Calculated properties

interstitial H near the interface of SiO$_2$ on the polar faces of Al$_{0.25}$Ga$_{0.75}$N, 1.5 Å inside a-SiO$_2$, from interface 1, the metal face (0001) of Al$_{0.25}$Ga$_{0.75}$N against SiO$_2$, bonded to 1 N in the +1 charge state and to 1 Al in the -1 state
functional: HISS
remark: one site in one model; a metastable level in HSE06; the H stays a proton, with its electrons on the stack's own atoms; its depth differs with its charge; the same calculation in HSE06 missed its lab check
+1/0 CTL relative to the Al$_{0.25}$Ga$_{0.75}$N VBM: 4.06 eV

amorphous multicomponent oxide with In, Ga and Zn cations in a mole ratio of 1:2:1, O atom (bonded to 1 In and 2 Ga at 1.86 to 2.08 Å), quenched, defect-free, sample ID 6
functional: LAK on r2SCAN geometries
remark: such values missed their lab check; a learned potential made the glass
¹⁷O QCC (C_Q): 4.32 MHz

amorphous Ga-Zn oxide (Ga:Zn = 2:1), Zn atom (bonded to 4 O; 3.41 Å from the defect) at an O vacancy with one H 3.0 Å away (charge -1; as H on metal; the missing O was bonded to 2 Ga and 2 Zn; the metals nearest to the vacant site are Ga at 1.1 Å, Ga at 1.7 Å, Zn at 2.5 Å, Ga at 3.2 Å and Zn at 3.4 Å)
functional: HSE06 on r2SCAN geometries
remark: such values missed their lab check; a learned potential made the glass; metals trap two of the electrons; includes a lasting rearrangement of the glass
C_Q (e²qQ/h) of ⁶⁷Zn: -31.5 MHz

bilayer of WSSe (Se-W-S from the bottom) on WSSe (S-W-Se from the bottom) with its upper layer shifted 1/6 of the cell's long diagonal from AbA AbA stacking, under a vertical pressure of 2 GPa, sites lettered from the bottom, anions in capitals, AbA BcB is at 1/3
functional: r2SCAN+rVV10
remark: not checked against measurements
enthalpy relative to AbA BcB stacking: 72.88 meV per unit cell
distance from the top atomic plane of the lower layer to the bottom atomic plane of the upper layer: 3.406 angstrom
potential step (top vacuum minus bottom vacuum): -10.9 mV

antipolar orthorhombic (Pbca) Hf0.5Zr0.5O2 with Ba on 3.12% of the cation sites and compensating vacancies on 1.56% of the O sites, clamped to the polar phase's (001) plane at 0% biaxial strain, in its own lowest orientation, one quasi-random Zr16Hf15BaO63 cell
functional: HSE06 on r2SCAN+rVV10 geometries
remark: not checked against measurements
E$_{HOMO}$ − E$_{HOMO}$(polar Pca2_1 film), anion-aligned: -0.08 eV
conduction band minimum relative to that of the polar Pca21 film (aligned at the anions): 0.04 eV

reaction Si2H6* + Cl* → SiH3SiH2* + HCl* on Ni-terminated δ-Ni2Si(100) (axes b < a < c) precovered with 5.7 Cl per nm², A = 1.05 nm²
functional: rev-vdW-DF2
r(Si···H) of the scissile bond in the transition structure: 2.05 angstrom
H-Cl separation at the saddle point for the nascent bond: 1.56 angstrom
absolute value of the transition-state imaginary frequency, frozen slab: 415 cm⁻¹
net Bader charge of the adsorbate at the transition state: 0.02 e
ΔE$_{ZPE}$‡ for the forward reaction: -0.10 eV

monoclinic hafnium oxide, In$_{\mathrm{Hf}}$-S$_{\mathrm{O}}$ pair, charge-state-specific ground-state geometry
functional: DD-r2SCAN
remark: not checked against measurements
minimum eigenvalue of the elastic dipole tensor P(q = -1), electron chemical potential at the VBM (positive for a defect that expands the host): 2.6 eV
intermediate principal value of the force dipole tensor (elastic dipole, positive for dilation of the crystal) in the -1 charge state, E$_F$ at the valence band top: 19.0 eV
maximum principal elastic dipole, charge -1, E$_F$ − E$_{VBM}$ = 0 (positive for expansion): 23.8 eV

β-silicon nitride (#176), C$_{\mathrm{Si}}$-Hf$_{\mathrm{Si}}$ pair, charge -1, spin 1/2, about Cs symmetry, nucleus: N with 3 Si at 1.73 to 1.75 Å, 3.84 Å from the atom with the most spin, mean of 2 alike
functional: DD-PBE0 on HSE06 geometries
isotropic part of the nitrogen-14 hyperfine tensor: 6.50 MHz
¹⁴N dipolar HFCC A$_{dip}$ (A∥ = A$_{iso}$ + 2A_dip): 0.40 MHz
¹⁴N quadrupole coupling constant e²qQ/h: -2.36 MHz
Voronoi spin population of the atom: 0.010 electrons

gas-phase reaction MoH2Cp2 + SiH(OSiH3)3 → MoH(Si(OSiH3)3)Cp2 + H2, second reactant: a molecular model of a hydride; surface modeled: silica
functional: transition-state theory with Eckart tunneling on PW6B95-D3(BJ)//ωB97X-D3(BJ)
remark: not checked against measurements
log10(k$_∞$/cm³ molecule⁻¹ s⁻¹) at 100 °C: -38.3
log10(k$_∞$/cm³ molecule⁻¹ s⁻¹) at 200 °C: -33.3
log10(k$_∞$/cm³ molecule⁻¹ s⁻¹) at 300 °C: -30.0
log10(k$_∞$/cm³ molecule⁻¹ s⁻¹) at 400 °C: -27.6

bare GaAs(110), etch step *AsH2 + *AsH → *As + AsH3(g) (AsH3 forming from AsH2 and a neighbouring AsH; once the site has reacted with 3 HBr), 1.35 nm² cell
functional: HSE06-D3(BJ)//r2SCAN+rVV10
remark: its k-points omit Γ, so the gap may be too wide; the initial surface may have a lower form
calculated E$_{gap}$ (thin slab, incl. surface states, before reaction): 2.11 eV
highest occupied level of the slab relative to the vacuum level before reaction: -6.25 eV
energy of the lowest unoccupied state of the initial slab, referenced to vacuum: -4.14 eV

non-crystalline Si$_2$N$_2$O with functional groups at areal densities of 1.7 nm⁻² (NH$_2$), 3.4 nm⁻² (OH) and 3.4 nm⁻² (NH), etch step (*O)Si(OH)3 + H2O(g) → *OH + Si(OH)4(g) (H2O breaking the last Si-O back bond, with a neighbouring group of the surface as the proton's relay; once the site has reacted with 2 H2O), initial d(Si-O) = 1.62, 1.62, 1.63, 1.63 Å at the reacting Si, 1.62 Å bond broken, cell area 1.18 nm²
functional: r2SCAN+rVV10
remark: not checked against measurements; one patch of a glass that a learned potential made; one site of one small amorphous model; the surface is metastable, as it has a lower form
pre-reaction adsorption energy (negative = favorable): -0.56 eV
reaction energy ΔE at the most favourable site found (isolated reactants to isolated products): 0.88 eV

rutile titanium dioxide, Mg$_{\mathrm{Ti}}$-H$_{\mathrm{i}}$ pair, charge 0, spin 1/2, about C1 symmetry, nucleus: O with 3 Ti at 1.92 to 2.01 Å, 2.69 Å from the atom with the most spin
functional: r2SCAN on HSE06 geometries
remark: this charge is never the stable one; in a test radical the isotropic part was over 25% off the all-electron value
isotropic ¹⁷O hyperfine constant A$_{iso}$: -5.47 MHz
electron–nuclear dipolar coupling constant T for ¹⁷O (A∥ = A$_{iso}$ + 2T): -5.57 MHz

zero-bias junction of FE HfO$_2$(001) (Pca2_1) with Ti-terminated TiN(111) on both sides, 8 cation planes thick, rock-salt TiN strained to fit the film, abrupt single-domain model, polarization counted from cubic fluorite, with 1/2 O removed and 1/2 N added for each outermost cation at its top interface, polarized toward the top interface
functional: PBEsol on r2SCAN+rVV10 geometries
remark: not checked against measurements; includes any change in the interface's reconstruction
energy change from the stoichiometric interface (relative to O2 and N2 at 0 K, uncorrected): 1.63 eV per O replaced

AlTi$_2$N (#194), Ca$_{\mathrm{Al}}$ center
functional: RPBE on r2SCAN geometries
remark: not checked against measurements
solution energy of Ca relative to bulk Ca and bulk Al: 2.88 eV

GaN (gallium nitride), Li$_{\mathrm{Ga}}$-Si$_{\mathrm{Ga}}$ pair, charge 0, spin 1/2, about Cs symmetry, nucleus: Ga with 4 N at 1.93 to 1.95 Å, 1.94 Å from the atom with the most spin
functional: PBEsol on HSE06 geometries
nuclear quadrupole coupling constant (NQCC) of gallium-69: 11.5 MHz
Voronoi spin population of the atom: 0.000 electrons

regular network Zn-O bond near the interface of a-In$_3$GaZn$_2$O$_8$ with an a-Al$_2$O$_3$ overlayer, 0.6 Å into the amorphous In3GaZn2O8 from interface 2, total charge 0, reaction: Zn-O + H2 → Zn-H + H-O
functional: r2SCAN+rVV10
remark: one path at one site in one model; may include a change elsewhere in the stack; the top is that of the reactants' approach, before the bond breaks; not checked against measurements
apparent reaction barrier measured from the isolated neutral site and gaseous H$_2$: 1.67 eV

SiHI2 adsorbed on Co/Si-terminated CoSi(100) precovered with 20.5 Co per nm², 1.17 nm² cell
functional: optB88-vdW//rev-vdW-DF2
remark: the same calculation in rev-vdW-DF2 missed its lab check on clean surfaces; an adsorbed state may be short-lived
formation energy (gas-phase references: HI, SiH$_4$, H$_2$): -3.82 eV
change in E$_{ads}$ with respect to the pristine surface (positive = less strongly bound): -0.16 eV

product complex of the gas-phase protolysis Ni(CH2CHCH2)Cp + HBr → NiCpBr + CH3CHCH2, singlet state
functional: ωB97X-D3(BJ)
S$_{rel}$ (298 K, 1 bar, separated reactants as zero): -137.0 J/(mol K)
overall charge on the first reactant's atoms by Hirshfeld (stockholder) partitioning: 0.26 e

C (Fd-3m), Ag on C's site, charge -2, spin 1/2, about Cs symmetry, nucleus: C with 4 C at 1.54 to 1.57 Å, 4.64 Å from the atom with the most spin
functional: r2SCAN on HSE06 geometries
Voronoi spin population of the atom: 0.010 electrons

amorphous HfO$_2$ film on amorphous InGa$_3$Zn$_2$O$_8$, added F atom (bonded to 1 Zn at 2.02 Å and 1 Hf at 2.04 Å with an angle of 122°; 0.5 Å into the amorphous HfO2 from the interface) at an O vacancy with added 2 F (charge +2; 1.5 Å into the amorphous HfO2 from the interface) in a stack
functional: HSE06 ΔSCF
remark: atoms' shifts narrowly missed their lab check; one small model of the interface; includes a wider rearrangement of the stack
core-level F 1s binding energy (on a scale that puts the mean O 1s line of the amorphous HfO2 at 531 eV, calibrated to one measured line of each element): 685.56 eV

amorphous InGaZnO$_4$ capped with amorphous SiO$_2$ (model no. 2), O vacancy with added 2 F (charge 0; 1.8 Å into the amorphous SiO2 from the interface; nearest its centre are F at 1.0 Å, Si at 1.6 Å and F at 1.8 Å) in a stack
functional: PBEsol on HSE06 geometries
remark: atoms' shifts narrowly missed their lab check; one small model of the interface
initial-state contribution to the defect-induced O 1s binding-energy shift of an atom 2.6 Å from the defect's center: -0.46 eV
initial-state contribution to the defect-induced Si 2p binding-energy shift of an atom 2.9 Å from the defect's center: 0.16 eV
initial-state contribution to the defect-induced O 1s binding-energy shift of an atom 2.9 Å from the defect's center: 0.27 eV
initial-state contribution to the defect-induced O 1s binding-energy shift of an atom 3.0 Å from the defect's center: 0.27 eV
initial-state contribution to the defect-induced Si 2p binding-energy shift of an atom 3.1 Å from the defect's center: 0.02 eV
initial-state contribution to the defect-induced O 1s binding-energy shift of an atom 3.2 Å from the defect's center: -0.16 eV

amorphous gallium-zinc oxide (5:1 Ga:Zn), Ga atom (bonded to 4 O at 1.81 to 1.89 Å), quenched, defect-free, sample ID 4
functional: LAK on r2SCAN geometries
remark: such values missed their lab check; a learned potential made the glass
gallium-71 quadrupolar coupling C_Q: -18.3 MHz

oxygen interstitial close to the amorphous Al$_2$O$_3$/amorphous InGaZnO$_4$ interface, in a-InGaZnO$_4$, 3.0 Å from interface 2, bonded to 1 In, 1 O and 1 Zn for q = 0, to 1 Al, 2 In and 1 Zn for q = -2
functional: hybrid DFT (HSE06)
remark: one site in one model; includes a wider rearrangement of the stack; not converged with the cell's size; its depth differs with its charge; this method missed its lab check
thermodynamic transition level ε(0/-2) relative to the valence band maximum of amorphous InGaZnO$_4$: 1.46 eV
E$_C$ − E$_t$ (0/-2, a-InGaZnO$_4$): 1.17 eV
thermodynamic transition level ε(0/-2) relative to the valence band maximum of amorphous Al$_2$O$_3$: 1.36 eV
E$_C$ − E$_t$ (0/-2, a-Al$_2$O$_3$): 4.08 eV

OH⁻-mediated Ge–Si bond breaking with N(CH$_3$)$_4$⁺ participation in the SiGe model compound Ge(SiH$_3$)$_2$(OH)-SiH$_3$ in water, associative mechanism, 3 additional explicit waters, preformed etchant complex at 1 mol/L
functional: LC-ωPBE-D3(BJ)/SMD//B3LYP-D4
remark: this method missed its lab check
relative Gibbs energy of the pre-reactive complex (25 °C, separated reactants as zero): 7.1 kJ mol⁻¹
first transition-state free energy with respect to infinitely separated reactants (germanium–oxygen bond formation and hydrogen transfer, 25 °C): 30.1 kJ mol⁻¹
ΔG(INT1, adduct) at 25 °C relative to separated reactants: 25.8 kJ mol⁻¹
ΔG of the second intermediate vs. separated reactants (bond broken, new group bound to the center, 25 °C): 84.1 kJ mol⁻¹
ΔG(TS3, H transfer) vs. separated reactants at 25 °C: 92.7 kJ mol⁻¹
free energy of the product complex with respect to the isolated reactants at 25 °C: 0.2 kJ mol⁻¹